Calculated properties

Q: What does r2SCAN+rVV10 give for CrHfTiO7 (P-3)?
A: The magnetic moment is 0.00 μB per atom.

Q: What does HSE06+MBD-FI (on r2SCAN+D4's structures) give for 2H-WS₂ (scheme: MBD-FI, parts: layers)?
A: The exfoliation energy in HSE06+MBD-FI is 18.6 meV/Å².

Task: estimate the r2SCAN+U result for Ni2HfO4 (I41/amd).
Answer: largest atomic moment 1.68 μB, magnetisation 0.66 T and lead of parallel spins over the best other order 0.7 meV per magnetic atom

Task: estimate the r²SCAN result for Sc2Mn3Ru (P63/mmc).
Answer: volume 16.3 Å³ per atom

Q: What does r²SCAN give for rhombohedral CrSnS₃ (R3c, rhombohedral)?
A: The computed band gap is 0.00 eV.

Q: What does r2SCAN+rVV10 give for a (100)-oriented surface of monoclinic Y₂Rh₃AuHg₂ (Pm, monoclinic)?
A: The surface energy is 1.41 J/m².

Q: What does r2SCAN+rVV10 give for tetragonal ReOCl₄ (I4, tetragonal)?
A: The formation energy is -1.07 eV per atom.

Task: estimate the r²SCAN result for orthorhombic Ba₅CuC₂O₂ (Immm, orthorhombic) (remark: the magnetic order is undecided).
Answer: largest atomic moment 0.03 μB, magnetisation 0.02 T and size of the spin polarisation at Fermi level 2 %

Task: estimate the PBEsol result for UTi (Pmma).
Answer: density 13.66 g/cm³, energy above competing phases 15 meV/atom and states at Fermi level 1.48 per eV per atom

Task: estimate the r²SCAN result for monoclinic W₉C (C2/m, monoclinic).
Answer: formation energy 0.05 eV per atom

Q: What does r2SCAN+U give for monoclinic Cs₂Cu₃SbF₁₁ (Pm, monoclinic)?
A: The volume is 16.7 Å³ per atom.

Task: estimate the r2SCAN+rVV10 result for tetragonal ZrOSe (P4/nmm, tetragonal).
Answer: magnetic moment 0.00 μB per atom

Q: What does r2SCAN+rVV10 give for monoclinic InGaSe (C2/m, monoclinic)?
A: The volume is 26.3 Å³ per atom.

Q: What does r²SCAN give for monoclinic BaCuZnF₇ (P2₁/m, monoclinic)?
A: The magnetic moment is 0.00 μB per atom.

Q: What does r²SCAN give for the (110) surface of NiTi6N7 (I4/mmm)?
A: The work function is 2.99 eV.

Q: What does r2SCAN+U give for SrNiIn2O5 (Pbam) (remark: the magnetic order is undecided)?
A: The largest atomic moment is 1.70 μB, the magnetisation is 0.00 T and the lead of parallel spins over the best other order is -0.4 meV per magnetic atom.

Task: estimate the r²SCAN result for monoclinic ZrWO₄ (C2/m, monoclinic).
Answer: density 7.86 g/cm³, energy above competing phases 165 meV/atom, cohesive energy 6.93 eV/atom and states at Fermi level 0.06 per eV per atom

Task: estimate the the learned potential PET-MAD, at its own relaxed structure and not DFT's result for monoclinic Ir₅O₈ (P2₁/c, monoclinic).
Answer: volume in a learned potential, at its own relaxed structure 11.19 Å³ per atom, formation energy in a learned potential, at its own relaxed structures -0.612 eV per atom and energy above rivals in a learned potential, at its own relaxed structures 262 meV per atom

Task: estimate the r2SCAN+rVV10 result for monoclinic MnSb₂Se₅ (Cc, monoclinic).
Answer: largest atomic moment 3.54 μB, magnetisation 0.17 T, size of the spin polarisation at Fermi level 54 % and lead of parallel spins over the best other order 17 meV per magnetic atom

Task: estimate the r²SCAN result for Mn6RhSi (Fm-3m).
Answer: density 7.14 g/cm³, energy above competing phases 104 meV/atom, cohesive energy 3.89 eV/atom and states at Fermi level 0.68 per eV per atom

Task: estimate the r²SCAN result for MgMn3O4 (P-43m).
Answer: shear modulus 32 GPa and Young's modulus 87 GPa

Task: estimate the PBEsol result for hexagonal ScFe₂Ge (P6₃/mmc, hexagonal).
Answer: formation energy -0.25 eV per atom

Task: estimate the r2SCAN+DMFT at 600 K with a fixed double counting result for Sr2Fe2Rh3B4 (Fmmm) (double counting: fixed, bands: r2scan, kelvin: 600).
Answer: magnetic ions' share of the states at the poorer edge of the gap by DMFT, taken as 0 if there is no gap or a wide band sets it 0.00 %

Task: estimate the r²SCAN result for tetragonal TiTaCr (P4/nmm, tetragonal).
Answer: magnetic moment 0.00 μB per atom

Task: estimate the r²SCAN result for orthorhombic Ba₃SnO₅ (Immm, orthorhombic) (spin-paired calculation).
Answer: volume 17.7 Å³ per atom

Q: What does r²SCAN give for a (11-22)-oriented surface of hexagonal Lu₂Fe₉Ga (P-6m2, hexagonal)?
A: The work function is 4.07 eV.

Q: What does r²SCAN give for hexagonal Al₅N₄ (P6₃mc, hexagonal)?
A: The density is 3.13 g/cm³, the energy above competing phases is 146 meV/atom, the cohesive energy is 5.43 eV/atom and the states at Fermi level is 0.05 per eV per atom.

Task: estimate the r²SCAN result for hexagonal Ti₄Cr₂SiC₅ (P6₃/mmc, hexagonal).
Answer: largest atomic moment 1.79 μB, magnetisation 0.36 T, size of the spin polarisation at Fermi level 29 % and lead of parallel spins over the best other order 6 meV per magnetic atom

Q: What does AMSET (on r2SCAN's bands) give for tetragonal NaInTe₂ (I-42d, tetragonal) (light: 520, lifetime: 1, gap: HSE06, bands: semilocal)?
A: The mobility of electrons in the cell is 94.5 cm²/(V s) and the mobility of holes in the cell is 24.6 cm²/(V s).

Q: What does r2SCAN+rVV10 give for triclinic YMoSe₃ (P-1, triclinic)?
A: The volume is 22.9 Å³ per atom.

Q: What does r²SCAN give for CoPd5Ge3 (Pmm2)?
A: The magnetic moment is 0.00 μB per atom.

Task: estimate the r²SCAN result for tetragonal Nb₉O₁₄ (P4mm, tetragonal).
Answer: formation energy -2.41 eV per atom